At the DFT-r2SCAN level, PtScY (P-62m) shows an interband contribution to ε_2 at 0.5 eV of 56, an interband contribution to ε_2 at 0.75 eV of 19, an interband contribution to ε_2 at 1 eV of 17, an interband contribution to ε_2 at 1.25 eV of 25, an interband contribution to ε_2 at 1.5 eV of 19 and an interband contribution to ε_2 at 2 eV of 13. According to DFT-r2SCAN, Sn₂Gd (Cmcm) has a ħω_p of 3.93 eV, a v_F,rms of 6.43 ×10⁵ m/s, a resistivity–mean free path product (ρλ) of 22.0 ×10⁻¹⁶ Ω m², a minimum plasma frequency of 3.55 eV, a maximum Drude plasma frequency of 4.51 eV and an electrical resistivity times electron mean free path (ρ·λ) for transport along the best axis of 17.5 ×10⁻¹⁶ Ω m². According to r²SCAN+rVV10, C₂H₃CuN₄S (P2₁/c) has an electron occupation of the 1s subshell per hydrogen atom of 0.6, a centre of gravity of the occupied H 1s states with respect to the top of the valence band of -7.05 eV, an electron occupation of the 3p subshell per sulfur atom of 4.4 and a centre of gravity of the occupied S 3p states with respect to the top of the valence band of -3.78 eV. At the DFT-r2SCAN level, Mo₅V₂ (C2/m) shows an electron occupation of the 3d subshell per vanadium atom of 3.8, a normalized first moment of the occupied V 3d projected density of states about E_F of -1.82 eV, an electron occupation of the 4d subshell per molybdenum atom of 5.2 and a normalized first moment of the occupied Mo 4d projected density of states about E_F of -2.58 eV. At the DFT-r2SCAN level, ZnPd₅Sr₄P₆ (Immm) shows a partial DOS of Sr 4d states at E_F per eV and Sr atom of 0.20, a partial DOS of Pd 4d states at E_F per eV and Pd atom of 0.24, a partial DOS of Zn 3d states at E_F per eV and Zn atom of 0.009 and a partial DOS of P 3p states at E_F per eV and P atom of 0.28. At the r²SCAN+rVV10 level, PuTlSe₂ (P6₃/mmc) shows a m_e* (∥ ab) of 5.9 m_0. At the r²SCAN+rVV10 level, C₂₁H₁₉N₃O₄ (P1) shows a C45 of -2.3 GPa, a C46 of 3.9 GPa and a C56 of 0.1 GPa. According to DFT-r2SCAN, Y2Si2O7 (P21/m) has a b-axis hole effective mass of 2.5 m_0, a m* of holes at 8° from the c-axis of 3.3 m_0 and a valence-band hole effective mass at an angle of 8° to the reciprocal axis a* of 5.1 m_0. According to DFT-r2SCAN, Cu₄ScY (Immm) has a bulk resistivity times mean free path along the axis where the product is largest of 16.6 ×10⁻¹⁶ Ω m². According to DFT-HSE06, U₂Cu₂NaS₆ (P-1) has a theoretical direct band gap of 0.28 eV. According to DFT-r2SCAN, Al₆CuPd₅ (Cmmm) (remark: metallic, and in good metals electrons carry most of the heat) has a Pugh ratio (K/G) of 2.76, a speed of longitudinal sound waves of 5.72 km/s, a transverse elastic wave velocity v_t of 2.83 km/s, an average sound speed v_avg of 3.18 km/s, a Debye temperature of 392 K and a κ_min of 1.1 W/(m·K). At the r²SCAN+U level, Ce4Pu3O12 (P-1) shows a nearest-neighbour bond length d(Pu–O) of 2.23 Å and a nearest-neighbour bond length d(Ce–O) of 2.32 Å. At the DFT-r2SCAN level, Pt₅Rh₅V₂ (C2/m) shows a C44 of 179 GPa, a C55 of 161 GPa, a C66 of 169 GPa, a C15 of -4.9 GPa, a C25 of 3.1 GPa and a C35 of -9.3 GPa. According to DFT-r2SCAN, Mn₅V₄Ti (P4/mmm) has a Ti-site V_zz of -0.39 ×10²¹ V/m², an EFG asymmetry parameter η at the Ti site of 0.00, a size of the Ti NMR quadrupolar coupling C_Q of 2.33 MHz and a highest nuclear quadrupole resonance frequency of titanium of 0.498 MHz. At the DFT-r2SCAN level, LaPd6P4 (P-6m2) shows a bare intraband plasma frequency ħω_p of 3.23 eV, a lowest unscreened intraband plasma energy over electric-field directions of 2.83 eV, an energy of the lowest plasmon mode of 16.63 eV, a −Re(ε)/Im(ε) at a wavelength of 633 nm of 0.14, a solar absorptivity of the opaque material of 45 % and a visible light transmittance of a 10 nm film of 38 %. According to DFT-r2SCAN, TmRh4Ge2 (Pnma) has an average Bader volume of Tm of 13.5 Å³, an average Bader volume of Rh of 17.0 Å³ and an average Bader volume of Ge of 12.8 Å³. At the r²SCAN+rVV10 shifted to the HSE06 gap level, AgAcSeS (R-3m) shows a refractive index at 589 nm (E ⊥ c) of 2.81 and a refractive index along the c axis at 589 nm of 2.71. According to r²SCAN+rVV10, NH4Gd(C2O4)2·H2O (P2/c) has a formation enthalpy of -1.40 eV/atom. According to DFT-r2SCAN, Pd₅Ge (C2/m) has a Ge-site V_zz of -6.35 ×10²¹ V/m², an EFG asymmetry parameter η at the Ge site of 0.88, a size of the Ge NMR quadrupolar coupling C_Q of 30.1 MHz and a highest nuclear quadrupole resonance frequency of germanium of 4.69 MHz. According to DFT-r2SCAN, MnVGe (Pnma) has a bulk elastic modulus of 91 GPa. At the DFT-r2SCAN level, TiAuS₂ (P6₃/mmc) shows a formation enthalpy of -1.07 eV/atom. According to DFT-r2SCAN, Fe₄MnW (F-43m) has a formation enthalpy of 0.08 eV/atom. At the r²SCAN+U level, CoCa₂SbO₆ (P2₁/m) shows a mean Bader charge on calcium atoms of 1.61 e, a mean Bader charge on cobalt atoms of 1.75 e, a mean Bader charge on antimony atoms of 3.06 e and a mean Bader charge on oxygen atoms of -1.34 e. At the DFT-r2SCAN level, Pd2Se (C2/c) shows a partial DOS of Pd 4d states at E_F per eV and Pd atom of 0.43 and a partial DOS of Se 4p states at E_F per eV and Se atom of 0.57.